## V6AlSb [Amm2]
r²SCAN results
net moment: 0.11 μB/atom

## tetragonal HfNiBC [P4/nmm]
r²SCAN results
field gradient Vzz (C): -1.85 ×10²¹ V/m²
field gradient's asymmetry (C): 0.00

## orthorhombic SrGdO(BO3) [Pnma]
r²SCAN results
electron mass (along b): 0.43 m_e
electron mass (along c): 0.71 m_e
electron mass (along a): 0.74 m_e

## tetragonal YAlO2S [P4mm]
r²SCAN results
bulk over shear modulus: 1.76
longitudinal sound speed: 7.42 km/s
transverse sound speed: 4.22 km/s
mean sound speed: 4.69 km/s
Debye temperature: 572 K
minimum lattice thermal conductivity: 1.5 W/(m K)

## monoclinic YbBeF4 [P2_1/c]
r²SCAN results
bulk modulus: 78 GPa

## triclinic C14H14F3NO2 [P-1]
r2SCAN+rVV10 results
electron mass (at 8° from b): 5.0 m_e
electron mass (at 8° from the normal to the bc plane): 7.1 m_e
electron mass (at 5° from c): 24 m_e

## monoclinic La8RuRh2Pd [P2/m]
r²SCAN results
field gradient Vzz (Ru): -5.03 ×10²¹ V/m²
field gradient's asymmetry (Ru): 0.42
quadrupole coupling size (Ru): 56.0 MHz
highest NQR line (Ru): 16.3 MHz
field gradient Vzz (Rh): 5.25 ×10²¹ V/m²
field gradient's asymmetry (Rh): 0.73

## rhombohedral Ca3Y3MnS8 [R-3m]
r²SCAN results
bulk modulus: 68 GPa

## cubic ScNiPdSn [F-43m]
r²SCAN results
unscreened plasma energy of free electrons: 4.20 eV
lowest plasmon: 13.54 eV
plasmonic quality −ε1/ε2 at 633 nm: 0.18
sunlight absorbed by an opaque piece: 47 %
daylight through a 10 nm film: 36 %
mean interband ε2 from 800 to 2500 nm: 26

## monoclinic Na2Pa2ZrSe6 [C2/m]
r2SCAN+rVV10 results
volume: 26.5 Å³/atom

## tetragonal ScMnFeC2 [I-4m2]
r²SCAN results
unscreened plasma energy of free electrons: 4.17 eV
least unscreened plasma energy over polarisations: 3.87 eV
lowest plasmon: 12.61 eV
sunlight absorbed by an opaque piece: 45 %
daylight through a 10 nm film: 25 %
width of hyperbolic range: 0.00 eV

## orthorhombic BaPdZn2Ga [Imm2]
r²SCAN results
interband ε2 (3 eV): 6.8
interband ε2 (5 eV): 5.1